{"compound": "amorphous SiO₂ with 4.1 OH per 100 Å² of surface", "system": "reaction O-[C3H9Si]* + AlH3(NMe3) → O-AlH2(NMe3)* + [C3H9Si]H (AlH3(NMe3) = trihydrido(trimethylamine)aluminium) at a full inhibitor layer of (dimethylamino)trimethylsilane (bound by SiMe3(NMe2) + H* → SiC3H9* + C2H7N; 2.8 per nm²), 1.45 nm² supercell, gas pressure 10 Pa", "method": "transition-state theory on rev-vdW-DF2//r2SCAN+rVV10", "remark": "not checked against measurements; one patch of a glass that a learned potential made; the slab has a lower form; with estimated vibrations", "base-10 logarithm of the unimolecular rate constant from the adsorbed state in s⁻¹ at 250 °C": 1.0}
{"compound": "NH₂- and H-passivated Si(100)-(2×1) with one of each on every dimer and the NH₂ groups lined up on a single side of the row", "system": "reaction [C4H9S]* + HfCl4 → Cl* + [C4H9S]HfCl3 at a full inhibitor layer of butanethiol (bound by BuSH + NH2* → C4H9S* + NH3; 3.4 per nm²), 1.18 nm² supercell, gas pressure 10 Pa", "method": "transition-state theory on rev-vdW-DF2//r2SCAN+rVV10", "remark": "not checked against measurements; the separated products may be too high; with estimated vibrations", "Arrhenius activation energy for desorption of the gaseous product at 250 °C [eV]": 0.72, "log10 k_des (k_des in s⁻¹) for the gaseous product at 250 °C": 12.5}
{"compound": "bare (0001) face of ruthenium", "system": "reaction Ru(EtCp)2 → C14H17Ru* + H* (by C-H scission; Ru(EtCp)2 = bis(ethylcyclopentadienyl)ruthenium) at a full inhibitor layer of phenylphosphonic acid (bound by PhPO3H2 → PC6H6O3* + ½ H2; 1.9 per nm²), 1.57 nm² supercell, gas pressure 10 Pa", "method": "transition-state theory on r2SCAN+rVV10", "remark": "not checked against measurements; with estimated vibrations", "Arrhenius activation energy of the reaction from the adsorbed state at 250 °C [eV]": 1.79, "log10 of the prefactor of the reaction from the adsorbed state in s⁻¹ at 250 °C": 12.8, "base-10 logarithm of the unimolecular rate constant from the adsorbed state in s⁻¹ at 250 °C": -4.4, "log10 of the reverse rate constant in s⁻¹ at 250 °C": 10.5, "decadic logarithm of the reaction probability per incident molecule at 250 °C": -11.8}
{"compound": "amorphous Si2N2O with 1.7 NH2, 3.4 OH and 3.4 NH per nm²", "system": "reaction O-H* + Ru(PhEt)(Et-chd) → O-Ru(PhEt)(Et-chd·H)* (Ru(PhEt)(Et-chd) = (1-ethyl-1,4-cyclohexadiene)(ethylbenzene)ruthenium), 1.18 nm² cell", "method": "rev-vdW-DF2//r2SCAN+rVV10", "remark": "not checked against measurements; its edge-sharing tetrahedra may be unusually reactive; one patch of a glass that a learned potential made; the slab has a lower form", "adsorbed-product state energy with respect to the isolated reactants [eV]": -0.27}
{"compound": "clean amorphous Al₂O₃", "system": "reaction Ru(tmm)(CO)3 → Ru(tmm)(CO)2* + CO (Ru(tmm)(CO)3 = tricarbonyl(trimethylenemethane)ruthenium), 1.11 nm² surface unit cell", "method": "HSE06-D3(BJ)//r2SCAN+rVV10", "remark": "r2SCAN+rVV10 missed its lab check on barriers; one patch of a glass that a learned potential made", "ETS − E(separated reactants) [eV]": -0.11}
{"compound": "clean TiN(100)", "system": "reaction MoCl5 → MoCl4* + Cl* at a full inhibitor layer of 1,3-diisopropylimidazol-2-ylidene (bound by IiPr → C9H15N2* + ½ H2; 1.7 per nm²), 1.78 nm² surface unit cell", "method": "rev-vdW-DF2//r2SCAN+rVV10", "remark": "not checked against measurements; its electronic state is in doubt", "adsorbed-product state energy with respect to the isolated reactants [eV]": -2.59}
{"compound": "bare NiSi(010) surface, indexed in Pnma with b as the shortest axis", "system": "reaction MoO2Cl2 → MoOCl2* + O* at a full inhibitor layer of (dimethylamino)trimethylsilane (bound by SiMe3(NMe2) → SiC5H14N* + ½ H2; 0.9 per nm²), 1.13 nm² supercell, gas pressure 10 Pa", "method": "transition-state theory on rev-vdW-DF2//r2SCAN+rVV10", "remark": "not checked against measurements; from a constrained structure, not a true saddle; the product can fall back, so it assumes a further step that takes 1 s; the slab has a lower form; with estimated vibrations", "log10 of the net turnover frequency in s⁻¹ at 250 °C, neglecting competing reactions": 3.0, "log10 of the net turnover frequency in s⁻¹ at 400 °C, neglecting competing reactions": 2.3, "log10 of the net turnover frequency in s⁻¹ at 550 °C, neglecting competing reactions": 1.0}
{"compound": "bare (110) face of tungsten", "system": "reaction HfCp(NMe2)3 → C11H22HfN3* + H* (by C-H scission; HfCp(NMe2)3 = (cyclopentadienyl)tris(dimethylamido)hafnium) at a full inhibitor layer of butyltrihydroxysilane (bound by Si(nBu)(OH)3 → SiC4H11O3* + ½ H2; 5.4 per nm²), less one molecule per cell,, 1.48 nm² supercell, gas pressure 10 Pa", "method": "transition-state theory on rev-vdW-DF2//r2SCAN+rVV10", "remark": "not checked against measurements; from a constrained structure, not a true saddle; the final products' energy is unknown; the reference layer relaxed to a lower form; with estimated vibrations", "log10 of the net turnover frequency in s⁻¹ at 150 °C, neglecting competing reactions": -73.8, "log10 of the net turnover frequency in s⁻¹ at 250 °C, neglecting competing reactions": -61.0, "log10 of the net turnover frequency in s⁻¹ at 350 °C, neglecting competing reactions": -52.3}
{"compound": "bare (111) face of copper", "system": "reaction Co(CO)3(NO) → Co(CO)2(NO)* + CO* at a full inhibitor layer of butanethiol (bound by BuSH → C4H9S* + ½ H2; 6.1 per nm²), 1.48 nm² supercell, gas pressure 10 Pa", "method": "transition-state theory on optB88-vdW//r2SCAN+rVV10", "remark": "not checked against measurements; from a constrained structure, not a true saddle; the inhibitors move aside, over an unknown barrier; with estimated vibrations", "base-10 logarithm of the unimolecular rate constant from the adsorbed state in s⁻¹ at 250 °C": -25.2}
{"compound": "amorphous Si₃N₄ film surface with NH₂ and NH site densities of 4.3 and 4.3 nm⁻², respectively", "system": "reaction Ru(acac)2(CO)2 → RuC12H14O6* (in which the surface's Si-N bond parts; Ru(acac)2(CO)2 = bis(acetylacetonato)dicarbonylruthenium), 2.33 nm² surface unit cell", "method": "r2SCAN+rVV10", "remark": "one patch of a glass that a learned potential made; the slab has a lower form", "O–Si separation at the saddle point for the bond that forms [Å]": 2.37, "C–N separation at the saddle point for the bond that forms [Å]": 1.53, "dTS(Si–N) of the bond cleaved in the reaction [Å]": 1.92, "lower bound on ν_imag of the transition state [cm-1]": 151}
{"compound": "amorphous HfO₂ with 6.7 OH per 100 Å² of surface", "system": "reaction HfCl4 → HfCl3* + Cl* at a full inhibitor layer of phenylphosphonic acid (bound by PhPO3H2 + OH* → PC6H5O3* + H* + H2O; 3.3 per nm²), less one molecule per cell,, 1.19 nm² supercell, gas pressure 10 Pa", "method": "transition-state theory on rev-vdW-DF2//r2SCAN+rVV10", "remark": "not checked against measurements; one patch of a glass that a learned potential made; with estimated vibrations", "base-10 logarithm of the unimolecular rate constant from the adsorbed state in s⁻¹ at 250 °C": 3.0}
{"compound": "wurtzite-type CoO(0001) surface with a bridging OH coverage of 5.7 nm⁻² (model of the native oxide of Co)", "system": "reaction C6H11O* + H2O → C6H12O + OH* at a full inhibitor layer of 3-hexyne (bound by hexyne + H* → C6H11*; 2.8 per nm²), 1.40 nm² surface unit cell", "method": "rev-vdW-DF2//r2SCAN+rVV10", "remark": "r2SCAN+rVV10 missed its lab check on layers' densities and losses; this method nearly closes the oxide's gap", "adsorbed-product state energy with respect to the isolated reactants [eV]": 0.13, "overall reaction energy, separated reactants to separated products [eV]": 0.69, "byproduct desorption energy, E_des [eV]": 0.57}
{"compound": "bare (0001) face of cobalt", "system": "reaction Ru(tmm)(CO)3 → C7H5O3Ru* + H* (by C-H scission; Ru(tmm)(CO)3 = tricarbonyl(trimethylenemethane)ruthenium) at a full inhibitor layer of butanal (bound by butanal → C4H7O* + ½ H2; 6.1 per nm²), less one molecule per cell,, 1.47 nm² supercell, gas pressure 10 Pa", "method": "transition-state theory on optB88-vdW//r2SCAN+rVV10", "remark": "not checked against measurements; an unconfirmed saddle; the inhibitors move aside, over an unknown barrier; the reference layer relaxed to a lower form; the top may be a constrained point on the way into the layer; with estimated vibrations", "Arrhenius activation energy of the reaction from the adsorbed state at 250 °C [eV]": 1.89, "base-10 logarithm of the unimolecular rate constant from the adsorbed state in s⁻¹ at 250 °C": -6.0, "log10 of the reverse rate constant in s⁻¹ at 250 °C": 8.7, "decadic logarithm of the reaction probability per incident molecule at 250 °C": -19.8}
{"compound": "bare (111) face of platinum", "system": "reaction Ru(tmm)(CO)3 → Ru(tmm)(CO)2* + CO* (Ru(tmm)(CO)3 = tricarbonyl(trimethylenemethane)ruthenium) at a full inhibitor layer of pyridine (bound by pyridine → C5H4N* + ½ H2; 4.2 per nm²), 1.67 nm² supercell, gas pressure 10 Pa", "method": "transition-state theory on rev-vdW-DF2//r2SCAN+rVV10", "remark": "not checked against measurements; an unconfirmed saddle; with estimated vibrations", "base-10 logarithm of the unimolecular rate constant from the adsorbed state in s⁻¹ at 250 °C": -6.8}
{"compound": "AlN(0001), with NH2 on three in four of the top Al atoms and NH3 on the rest, carrying the product of N-H* + MoO2(acac)2 → N-MoO(OH)(acac)2*", "system": "reaction MoO(OH)(acac)2* + H2 → (MoO(OH)(acac)2·H2)* (with its H-H bond parted), 1.00 nm² surface unit cell", "method": "rev-vdW-DF2//r2SCAN+rVV10", "remark": "not checked against measurements; the path was followed in a higher electronic state; the polar slab has an unscreened field; the precursor's own reaction is doubtful; the reference surface relaxed to a lower form", "reaction barrier from the adsorbed state [eV]": 1.62, "ETS − E(separated reactants) [eV]": 1.49}
{"compound": "clean (110) surface of molybdenum in comparison with amorphous Ta₂O₅ bearing 4.7 OH per square nanometer", "system": "initial uptake of dicarbonyl(methylcyclopentadienyl)(nitrosyl)molybdenum with no inhibitor, at 10 Pa precursor", "method": "transition-state theory on rev-vdW-DF2//r2SCAN+rVV10 (no better than guessing on published processes)", "remark": "this method missed its lab check on sticking probabilities; first steps on ideal surfaces, not a film's selectivity; one patch of a glass that a learned potential made; the slab has a lower form; this approach missed its lab check on selectivity; uptake on Mo(110) may be too high; uptake on Ta2O5 may be too high", "base-10 logarithm of the uptake rate on Mo(110) relative to Ta₂O₅ at 150 °C": 6.8, "base-10 logarithm of the uptake rate on Mo(110) relative to Ta₂O₅ at 250 °C": 6.6, "base-10 logarithm of the uptake rate on Mo(110) relative to Ta₂O₅ at 350 °C": 6.5}